- gas-phase dissociative ionization e⁻ + Zn(tBu)2 → Zn(tBu)⁺ + tBu + 2 e⁻: ωB97M-V//ωB97X-D3(BJ) (remark: not checked against measurements) thermochemical threshold energy at 0 K 8.98 eV
- the gas-phase dissociative ionization e⁻ + SrS → Sr⁺ + S + 2 e⁻: r²SCAN-D4//ωB97X-D3(BJ) (remark: not checked against measurements) thermochemical threshold energy at 0 K 9.44 eV
- the gas-phase dissociative electron attachment e⁻ + TaCl4(NSi2H6) → TaCl3(NSi2H6) + Cl⁻: B2GP-PLYP-D3(BJ)//ωB97X-D3(BJ) (remark: not checked against measurements) thermochemical threshold energy at 0 K 0.49 eV
- gas-phase dissociative ionization e⁻ + GaMe3(NCMe) → GaMe2(NCMe)⁺ + CH3 + 2 e⁻, NCMe: acetonitrile: B2GP-PLYP-D3(BJ)//ωB97X-D3(BJ) (remark: not checked against measurements) thermochemical threshold energy at 0 K 7.89 eV
- gas-phase dissociative ionization e⁻ + Ru(CO)3(PMe3) → Ru(CO)2(PMe3) + CO⁺ + 2 e⁻: PBE0-D3(BJ)//ωB97X-D3(BJ) (remark: not checked against measurements) thermochemical threshold energy at 0 K 16.02 eV
- gas-phase dissociative electron attachment e⁻ + TaCpCl4 → TaCpCl3 + Cl⁻: PBE0-D3(BJ)//ωB97X-D3(BJ) (remark: not checked against measurements) thermochemical threshold energy at 0 K -0.20 eV
- gas-phase dissociative ionization e⁻ + Ni(vtms)(CO)2 → Ni(CO)2 + SiMe3(vinyl)⁺ + 2 e⁻, vtms: vinyltrimethylsilane: PBE0-D3(BJ)//ωB97X-D3(BJ) (remark: not checked against measurements) thermochemical threshold energy at 0 K 10.47 eV
- dissociative electron ionisation of an isolated WF3(NH2) molecule into WF2(NH2)⁺, atomic fluorine and 2 outgoing electrons: r²SCAN-D4//ωB97X-D3(BJ) (remark: not checked against measurements; a ground state's spin is unsure) thermochemical threshold energy at 0 K 12.93 eV